Computed values

formula & symmetry & theory & ΔEf [eV/atom] \\
\hline
YAgAl4Ge2 & R-3m & GGA-PBEsol & -0.3 \\